Relaxed structures from a DFT study of interstitial Cu at the perfect screw dislocation in ZnSe (F-43m)

They can include metastable forms and reference structures, such as a clean host or a free molecule. Learned potentials proposed many of the starting structures, and made any amorphous part.

The defect in the dipole's cell (CuSe288Zn288, charge -3), relaxed in r2SCAN:
577
Lattice="21.2817 -19.6264 2.0022 20.5827 19.6264 -2.0039 0 0 16.0278" pbc="T T T"
Zn 30.059 10.249 -0.955
Se 13.794 9.334 -0.793
Se 27.72 9.496 -0.752
Zn 13.809 6.879 -0.681
Se 25.428 6.177 -0.557
Se 20.76 9.394 -0.554
Zn 16.107 10.158 -0.632
Zn 23.069 10.235 -0.586
Se 16.1 12.609 -0.622
Zn 25.372 13.53 -0.617
Se 18.464 6.093 -0.515
Zn 20.771 6.938 -0.488
Se 23.061 12.692 -0.53
Zn 18.404 13.449 -0.516
Zn 25.465 3.716 -0.374
Se 18.382 15.9 -0.37
Se 23.175 2.854 -0.273
Zn 18.495 3.637 -0.332
Zn 20.678 16.749 -0.342
Se 20.597 19.198 -0.074
Zn 33.627 0.284 0.002
Se 21 -0.418 0.077
Zn 16.346 0.348 0.065
Se 14.082 -0.507 0.173
Zn 23.334 0.394 0.16
Zn 29.746 0.549 0.234
Zn 21.044 -2.862 0.342
Se 5.66 2.922 0.314
Se 18.745 -3.722 0.378
Se 25.635 -3.696 0.429
Zn 14.105 -2.926 0.547
Zn 27.952 -2.916 0.482
Zn 35.895 3.594 0.454
Zn 7.932 3.796 0.586
Se 33.598 2.753 0.674
Se 7.964 6.223 0.72
Se 30.401 -6.944 0.822
Zn 11.802 -6.159 0.917
Se 11.798 -3.722 0.946
Zn 31.266 6.983 0.901
Se 10.298 9.385 0.968
Se 31.24 9.437 1.015
Zn 32.733 -6.173 1.095
Se 32.739 -3.736 1.078
Zn 10.313 6.932 1.069
Se 9.466 -6.922 1.166
Se 28.915 6.329 1.218
Zn 12.627 10.165 1.183
Se 12.681 2.725 1.328
Zn 28.963 3.911 1.317
Zn 26.553 10.285 1.28
Zn 7.1 -2.849 1.433
Se 14.973 6.048 1.354
Zn 24.255 6.98 1.447
Se 17.276 9.347 1.384
Se 24.245 9.437 1.407
Zn 19.585 10.189 1.447
Se 26.552 12.738 1.363
Zn 14.927 13.427 1.371
Zn 35.03 -2.915 1.49
Zn 14.985 3.58 1.536
Se 21.947 6.141 1.519
Zn 17.283 6.889 1.467
Se 19.577 12.644 1.483
Zn 21.883 13.488 1.486
Se 4.769 -3.638 1.552
Se 26.71 2.937 1.605
Se 21.858 15.942 1.639
Se 19.685 2.835 1.695
Zn 21.989 3.685 1.69
Se 6.889 -0.374 1.821
Se 35.029 -0.485 1.858
Zn 2.291 0.438 1.922
Zn 37.291 0.368 1.935
Zn 27.612 0.638 1.894
Zn 19.798 0.389 2.029
Se 17.517 -0.466 2.087
Se 24.639 -0.313 2.107
Zn 12.79 0.291 2.086
Zn 8.997 0.635 2.239
Se 20.021 -16.79 2.282
Zn 22.31 -15.932 2.268
Zn 4.485 3.744 2.33
Se 22.288 -13.483 2.45
Se 22.236 -3.662 2.356
Zn 17.572 -2.909 2.369
Zn 24.526 -2.719 2.386
Se 37.131 2.801 2.399
Zn 17.629 -12.726 2.517
Zn 24.589 -12.633 2.51
Zn 19.935 -9.422 2.54
Se 19.937 -6.97 2.517
Zn 22.244 -6.11 2.502
Se 15.278 -3.751 2.542
Se 15.324 -13.561 2.636
Se 17.63 -10.269 2.612
Se 24.588 -10.185 2.567
Se 26.899 -6.903 2.62
Zn 15.289 -6.191 2.642
Se 29.209 -3.625 2.589
Zn 29.994 0.898 2.606
Se 9.143 3.008 2.614
Zn 26.902 -9.349 2.695
Zn 12.985 -9.428 2.815
Zn 29.223 -6.08 2.775
Zn 32.513 3.715 2.753
Se 12.974 -6.983 2.891
Se 32.452 6.168 2.866
Zn 31.561 -2.937 3.045
Zn 10.646 -2.845 2.978
Se 33.899 -7.015 3.128
Se 11.48 6.083 3.119
Zn 30.058 10.247 3.056
Zn 8.3 -6.086 3.209
Se 31.815 -0.541 3.247
Se 10.774 -0.445 3.24
Zn 11.524 3.624 3.236
Se 13.792 9.334 3.213
Se 30.164 3.211 3.333
Zn 13.808 6.879 3.325
Zn 27.715 7.039 3.255
Se 27.721 9.487 3.266
Se 8.303 -3.623 3.38
Se 25.426 6.159 3.438
Zn 16.106 10.157 3.373
Zn 23.069 10.234 3.417
Se 16.1 12.609 3.381
Zn 25.371 13.529 3.39
Se 36.196 -3.754 3.498
Se 18.463 6.094 3.489
Zn 20.77 6.936 3.512
Se 20.759 9.393 3.452
Se 23.061 12.69 3.476
Zn 18.404 13.449 3.489
Zn 38.49 -2.909 3.647
Zn 3.578 -2.844 3.589
Se 16.195 2.783 3.59
Zn 25.458 3.687 3.574
Se 18.383 15.9 3.634
Se 23.153 2.868 3.704
Zn 18.492 3.638 3.664
Zn 20.679 16.749 3.665
Se 38.435 -0.463 3.931
Se 3.458 -0.392 3.893
Zn 23.269 0.397 3.937
Zn 5.717 0.501 3.873
Se 20.6 19.198 3.932
Zn 33.912 0.342 3.984
Zn 40.713 0.395 3.959
Se 20.965 -0.423 4.052
Zn 16.346 0.348 4.067
Se 14.082 -0.506 4.179
Se 23.484 -16.747 4.251
Zn 18.839 -15.974 4.316
Zn 21.043 -2.866 4.326
Se 5.659 2.922 4.322
Se 18.745 -3.718 4.382
Se 25.72 -3.622 4.422
Se 28.104 -0.375 4.352
Se 18.815 -13.522 4.5
Se 25.761 -13.44 4.514
Zn 21.116 -12.675 4.463
Se 21.112 -10.223 4.539
Se 23.418 -6.923 4.517
Zn 18.766 -6.165 4.517
Zn 35.947 3.614 4.464
Zn 16.472 -9.446 4.631
Zn 23.418 -9.374 4.561
Se 16.461 -6.999 4.636
Zn 25.729 -6.069 4.594
Zn 14.105 -2.926 4.554
Zn 28.051 -2.824 4.572
Zn 7.931 3.795 4.595
Zn 14.187 -12.695 4.671
Zn 28.066 -12.606 4.706
Se 28.071 -10.165 4.718
Se 33.656 2.76 4.658
Se 7.963 6.222 4.728
Se 14.158 -10.246 4.794
Se 30.394 -6.949 4.822
Zn 30.406 -9.399 4.934
Zn 11.802 -6.159 4.926
Zn 31.239 6.95 4.911
Se 11.798 -3.721 4.954
Se 10.295 9.384 4.974
Se 31.227 9.408 5.026
Zn 32.734 -6.205 5.114
Se 32.729 -3.774 5.111
Cu 30.368 -0.278 5.109
Zn 10.312 6.931 5.077
Se 9.466 -6.924 5.176
Se 28.887 6.247 5.243
Zn 12.627 10.153 5.195
Se 12.679 2.724 5.333
Zn 28.86 3.806 5.345
Zn 26.549 10.283 5.289
Zn 7.098 -2.85 5.441
Se 14.971 6.047 5.36
Zn 24.252 6.974 5.437
Se 17.275 9.346 5.39
Se 24.242 9.433 5.41
Se 26.55 12.736 5.371
Zn 14.932 13.413 5.381
Zn 35.019 -2.946 5.505
Zn 14.982 3.58 5.54
Se 21.943 6.137 5.523
Zn 17.281 6.889 5.472
Zn 19.583 10.189 5.451
Se 19.576 12.644 5.489
Zn 21.882 13.487 5.492
Se 4.767 -3.639 5.559
Se 26.597 2.897 5.616
Se 21.856 15.942 5.647
Se 19.677 2.835 5.697
Zn 21.978 3.681 5.68
Se 6.885 -0.375 5.828
Se 35.036 -0.518 5.937
Zn 2.293 0.438 5.929
Zn 19.797 0.393 6.024
Zn 37.296 0.354 5.98
Zn 26.597 0.45 6.041
Se 17.516 -0.468 6.09
Se 24.343 -0.404 6.057
Zn 12.783 0.29 6.09
Zn 8.992 0.634 6.246
Se 20.021 -16.789 6.291
Zn 22.31 -15.931 6.276
Zn 4.485 3.744 6.339
Se 22.213 -3.682 6.357
Zn 17.568 -2.912 6.373
Zn 24.525 -2.841 6.389
Se 37.136 2.79 6.42
Se 22.287 -13.482 6.457
Zn 17.642 -12.72 6.528
Zn 24.587 -12.634 6.517
Zn 19.939 -9.426 6.548
Se 19.932 -6.975 6.523
Zn 22.238 -6.129 6.507
Se 15.275 -3.756 6.549
Se 15.336 -13.55 6.646
Se 17.633 -10.266 6.621
Se 24.584 -10.186 6.574
Se 26.89 -6.91 6.627
Se 29.218 -3.697 6.641
Se 9.143 3.007 6.622
Zn 26.895 -9.356 6.7
Zn 15.284 -6.198 6.65
Zn 32.461 3.621 6.739
Zn 12.974 -9.442 6.825
Zn 29.224 -6.143 6.803
Se 12.967 -6.994 6.9
Se 32.405 6.084 6.868
Zn 10.643 -2.846 6.986
Se 33.903 -7.029 7.145
Zn 31.544 -2.998 7.1
Se 31.631 -0.573 7.137
Se 11.481 6.08 7.126
Zn 30.055 10.238 7.064
Zn 8.298 -6.088 7.217
Se 10.769 -0.446 7.247
Zn 11.526 3.62 7.245
Se 13.794 9.33 7.226
Se 30.064 3.019 7.317
Zn 13.81 6.875 7.335
Zn 27.712 7.031 7.264
Se 27.718 9.477 7.273
Se 8.3 -3.626 7.387
Zn 16.108 10.152 7.383
Zn 23.066 10.233 7.42
Se 16.101 12.603 7.394
Zn 25.37 13.53 7.397
Se 36.203 -3.77 7.506
Zn 29.703 0.672 7.514
Se 18.46 6.092 7.495
Se 25.411 6.184 7.451
Zn 20.767 6.937 7.515
Se 20.757 9.392 7.457
Se 23.06 12.689 7.48
Zn 18.405 13.445 7.498
Zn 3.577 -2.844 7.596
Se 16.19 2.781 7.595
Zn 25.419 3.734 7.595
Se 18.382 15.895 7.646
Zn 38.494 -2.919 7.655
Se 23.131 2.877 7.717
Zn 18.486 3.638 7.669
Zn 20.677 16.746 7.673
Se 3.456 -0.392 7.902
Zn 5.716 0.499 7.882
Se 20.599 19.194 7.948
Se 38.456 -0.475 7.953
Zn 33.784 0.342 7.971
Zn 23.213 0.433 8.035
Zn 40.726 0.393 7.971
Se 20.933 -0.431 8.064
Se 27.71 -0.419 8.131
Zn 16.336 0.346 8.066
Se 14.074 -0.511 8.182
Se 23.483 -16.747 8.26
Zn 18.843 -15.98 8.331
Zn 21.034 -2.877 8.337
Se 5.659 2.921 8.329
Se 18.735 -3.728 8.388
Se 25.69 -3.652 8.445
Se 18.814 -13.528 8.512
Se 25.76 -13.439 8.522
Zn 21.114 -12.681 8.474
Se 21.107 -10.23 8.549
Se 23.406 -6.935 8.526
Zn 18.756 -6.176 8.524
Zn 35.913 3.589 8.471
Zn 16.453 -9.466 8.638
Zn 23.414 -9.385 8.572
Se 16.45 -7.016 8.643
Zn 25.719 -6.102 8.609
Zn 14.1 -2.931 8.559
Zn 28.023 -2.866 8.57
Zn 7.932 3.793 8.602
Zn 14.148 -12.739 8.679
Zn 28.065 -12.606 8.714
Se 28.07 -10.164 8.725
Se 33.604 2.742 8.67
Se 7.964 6.22 8.734
Se 14.137 -10.282 8.8
Se 30.403 -6.962 8.845
Zn 30.408 -9.411 8.95
Zn 11.797 -6.165 8.933
Zn 31.238 6.929 8.923
Se 11.794 -3.727 8.96
Se 10.3 9.376 8.983
Se 31.223 9.388 9.029
Zn 32.74 -6.203 9.126
Se 32.737 -3.772 9.135
Zn 10.314 6.925 9.085
Se 9.463 -6.933 9.183
Se 28.889 6.22 9.244
Zn 12.628 10.159 9.205
Se 12.684 2.722 9.344
Zn 26.548 10.282 9.295
Zn 7.099 -2.851 9.448
Zn 28.849 3.785 9.361
Se 14.974 6.043 9.37
Se 17.277 9.342 9.4
Se 24.237 9.443 9.419
Se 26.55 12.735 9.377
Zn 14.931 13.42 9.389
Zn 35.032 -2.927 9.502
Se 21.934 6.142 9.532
Zn 17.285 6.884 9.484
Zn 24.237 6.989 9.455
Zn 19.586 10.184 9.461
Se 19.578 12.639 9.497
Zn 21.883 13.484 9.499
Se 4.768 -3.639 9.566
Se 26.573 2.925 9.625
Zn 14.988 3.576 9.554
Se 19.663 2.833 9.706
Zn 21.956 3.691 9.7
Se 21.859 15.939 9.653
Se 6.891 -0.375 9.835
Se 35.001 -0.512 9.905
Zn 2.291 0.436 9.94
Zn 37.261 0.342 9.971
Zn 19.759 0.391 10.033
Se 17.489 -0.477 10.096
Se 24.342 -0.394 10.085
Zn 12.793 0.288 10.103
Zn 26.597 0.505 10.067
Se 20.023 -16.792 10.305
Zn 22.311 -15.932 10.287
Zn 9.002 0.632 10.25
Zn 4.485 3.743 10.346
Se 22.2 -3.686 10.368
Zn 17.558 -2.92 10.38
Zn 24.504 -2.839 10.41
Se 37.111 2.782 10.426
Se 22.288 -13.483 10.467
Zn 17.622 -12.734 10.534
Zn 24.588 -12.633 10.525
Se 19.924 -6.983 10.531
Zn 22.23 -6.136 10.517
Se 17.621 -10.279 10.627
Se 24.588 -10.184 10.583
Zn 19.927 -9.434 10.555
Se 26.9 -6.902 10.638
Se 15.266 -3.764 10.555
Se 29.235 -3.642 10.632
Se 9.145 3.005 10.628
Se 15.313 -13.572 10.652
Zn 26.901 -9.35 10.709
Zn 15.276 -6.206 10.657
Zn 12.967 -9.455 10.832
Zn 29.231 -6.098 10.8
Zn 32.428 3.61 10.793
Se 12.961 -7.006 10.905
Se 31.724 -0.482 10.934
Se 32.402 6.079 10.883
Zn 10.646 -2.849 10.993
Zn 31.572 -2.872 11.105
Se 11.482 6.08 11.136
Zn 30.055 10.233 11.069
Se 33.902 -7.021 11.16
Zn 8.298 -6.09 11.224
Se 13.795 9.331 11.232
Se 10.776 -0.449 11.255
Se 30.052 3.002 11.337
Zn 11.527 3.621 11.252
Zn 13.81 6.876 11.342
Zn 27.712 7.024 11.266
Se 27.719 9.472 11.273
Se 8.302 -3.627 11.395
Zn 16.109 10.155 11.39
Zn 23.066 10.234 11.435
Se 16.103 12.606 11.399
Zn 25.369 13.532 11.403
Se 36.196 -3.764 11.514
Se 18.464 6.088 11.508
Se 25.404 6.196 11.458
Zn 20.771 6.932 11.537
Se 20.758 9.389 11.469
Se 23.059 12.69 11.49
Zn 18.406 13.446 11.504
Zn 3.578 -2.844 11.602
Se 16.199 2.778 11.61
Zn 25.4 3.751 11.62
Se 18.385 15.896 11.648
Zn 38.486 -2.916 11.663
Se 23.116 2.881 11.724
Zn 18.496 3.633 11.694
Zn 20.68 16.746 11.678
Zn 29.885 0.638 11.76
Se 3.462 -0.392 11.907
Zn 5.721 0.501 11.887
Se 20.602 19.195 11.943
Se 38.426 -0.472 11.956
Zn 33.704 0.302 12.042
Zn 23.153 0.437 12.041
Zn 40.702 0.389 11.978
Se 20.892 -0.44 12.064
Se 27.777 -0.395 12.064
Zn 16.351 0.344 12.094
Se 14.085 -0.51 12.197
Se 23.483 -16.749 12.269
Zn 18.821 -15.987 12.337
Se 5.661 2.922 12.336
Se 18.723 -3.734 12.395
Se 25.692 -3.644 12.449
Zn 21.019 -2.883 12.35
Se 18.803 -13.534 12.517
Se 25.761 -13.441 12.529
Zn 21.106 -12.685 12.479
Se 23.407 -6.935 12.533
Zn 18.747 -6.181 12.532
Zn 35.888 3.584 12.484
Se 21.103 -10.233 12.554
Zn 16.446 -9.471 12.645
Zn 23.41 -9.386 12.579
Zn 25.72 -6.098 12.619
Zn 14.104 -2.931 12.57
Zn 28.021 -2.856 12.574
Zn 7.934 3.795 12.608
Zn 14.141 -12.746 12.69
Zn 28.066 -12.607 12.72
Se 28.072 -10.166 12.731
Se 16.443 -7.021 12.65
Se 33.591 2.738 12.709
Se 7.965 6.223 12.741
Se 14.132 -10.288 12.808
Se 30.403 -6.96 12.835
Zn 30.409 -9.407 12.95
Zn 11.799 -6.168 12.94
Zn 31.234 6.935 12.937
Se 11.797 -3.729 12.968
Se 10.297 9.386 12.991
Se 31.225 9.396 13.037
Zn 32.727 -6.17 13.129
Se 32.718 -3.737 13.14
Zn 10.313 6.933 13.091
Se 9.464 -6.936 13.188
Se 28.885 6.233 13.246
Zn 12.627 10.166 13.206
Se 12.683 2.724 13.35
Zn 26.548 10.288 13.294
Zn 28.865 3.798 13.392
Se 14.974 6.046 13.377
Se 17.277 9.345 13.407
Se 24.241 9.44 13.429
Se 26.55 12.74 13.38
Zn 14.932 13.425 13.393
Zn 35.016 -2.927 13.511
Zn 7.099 -2.849 13.454
Se 21.946 6.133 13.549
Zn 17.284 6.888 13.491
Zn 24.248 6.984 13.48
Zn 19.585 10.189 13.469
Se 19.578 12.644 13.505
Zn 21.883 13.487 13.508
Se 4.768 -3.637 13.572
Se 26.572 2.932 13.611
Zn 14.987 3.578 13.56
Se 19.688 2.83 13.728
Zn 21.99 3.676 13.746
Se 21.857 15.941 13.661
Se 6.889 -0.374 13.842
Se 34.97 -0.517 13.94
Zn 2.295 0.438 13.941
Zn 26.513 0.503 13.933
Zn 37.232 0.343 13.981
Se 17.525 -0.469 14.12
Se 24.276 -0.399 14.062
Zn 12.79 0.29 14.108
Zn 19.811 0.388 14.086
Se 20.013 -16.795 14.308
Zn 22.303 -15.936 14.291
Zn 8.998 0.634 14.26
Se 22.19 -3.69 14.373
Zn 17.568 -2.914 14.395
Zn 24.497 -2.836 14.414
Se 37.11 2.784 14.43
Zn 4.486 3.745 14.351
Se 22.284 -13.487 14.471
Zn 17.618 -12.736 14.541
Zn 24.585 -12.638 14.53
Se 19.919 -6.985 14.536
Zn 22.223 -6.137 14.522
Se 17.618 -10.281 14.633
Se 24.585 -10.19 14.588
Zn 19.924 -9.437 14.561
Se 26.897 -6.911 14.643
Se 15.274 -3.76 14.565
Se 29.242 -3.677 14.615
Se 9.145 3.007 14.635
Se 15.311 -13.574 14.661
Zn 26.898 -9.356 14.713
Zn 15.281 -6.202 14.666
Zn 12.969 -9.452 14.84
Zn 29.234 -6.118 14.797
Zn 32.349 3.604 14.815
Se 12.965 -7.002 14.913
Se 32.404 6.086 14.892
Zn 10.646 -2.846 14.998
Se 31.561 -0.406 15.03
Zn 31.55 -2.796 15.094
Se 11.481 6.083 15.141
Se 33.903 -7.014 15.152
Zn 8.299 -6.087 15.227
Se 10.774 -0.447 15.26
Se 30.022 2.945 15.323
Zn 11.526 3.623 15.258
Zn 27.716 7.051 15.264
Se 8.302 -3.625 15.4
Se 36.201 -3.759 15.517
Zn 3.578 -2.843 15.61
Se 16.197 2.782 15.613
Zn 38.492 -2.916 15.665
Se 27.594 -0.571 15.832
Se 38.448 -0.469 15.941
Se 3.458 -0.391 15.914
Zn 5.717 0.501 15.894
Zn 40.72 0.394 15.974
Se 23.484 -16.748 16.272
Zn 18.819 -15.989 16.341
Se 18.804 -13.536 16.521
Se 25.762 -13.439 16.535
Zn 21.105 -12.689 16.485
Se 23.387 -6.954 16.538
Zn 18.759 -6.17 16.541
Se 21.098 -10.239 16.56
Zn 23.403 -9.399 16.584
Zn 25.696 -6.128 16.621
Zn 14.14 -12.742 16.697
Zn 28.067 -12.603 16.726
Se 28.072 -10.161 16.739
Zn 16.453 -9.464 16.652
Se 16.454 -7.013 16.658
Se 14.139 -10.281 16.815
Zn 30.408 -9.395 16.96
